First-principles data

Q: What does DFT (r2SCAN) give for Gd3Si6N11 (space group P4bm)?
A: The magnetisation is 0.34 T.

Task: estimate the r²SCAN+rVV10 result for BiScIn₂S₆ (space group P2₁/m, No. 11).
Answer: shear modulus 18.6 GPa, Young's modulus 47.9 GPa, Poisson ratio 0.28, density 4.54 g/cm³, hydrostatic bulk modulus 36.0 GPa and universal anisotropy index 0.78

Q: What does r²SCAN+rVV10 shifted to the HSE06 gap give for CrSI (space group Pmmn)?
A: The refractive index at 589 nm (along a) is 3.31, the refractive index at 589 nm (along b) is 3.42 and the refractive index at 589 nm (along c) is 2.97.

Task: estimate the r²SCAN+SOC result for Cs6GaSb3 (space group P21/m).
Answer: valence spin splitting 0.00 meV, valence spin splitting coefficient α 0.00 eV Å, conduction spin splitting 0.00 meV and conduction spin splitting coefficient α 0.00 eV Å

Task: estimate the DFT (r2SCAN) result for BaMg₂Ir₂ (space group I4/mmm, No. 139).
Answer: nearest neighbours (Ir–Ir) 2.45 Å, nearest neighbours (Mg–Ir) 2.72 Å and nearest neighbours (Ba–Ir) 3.39 Å

Task: estimate the r²SCAN+rVV10 result for SrRhBi₃ (space group Pmn2₁, No. 31).
Answer: colour CIELAB (L*) 77, colour CIELAB (a*) 2, colour CIELAB (b*) 0.00 and colour CIELAB (C*) 2

Q: What does DFT (r2SCAN) give for Hf₃Au₄Sn₄ (space group I-42m, No. 121)?
A: The mean Bader basin volume (Hf) is 15.4 Å³, the mean Bader basin volume (Au) is 28.7 Å³ and the mean Bader basin volume (Sn) is 25.7 Å³.

Q: What does DFT (r2SCAN) give for Ca₃Ir₂As₃ (space group Cmcm, No. 63)?
A: The resistivity times mean free path along worst axis is 48.7 ×10⁻¹⁶ Ω m².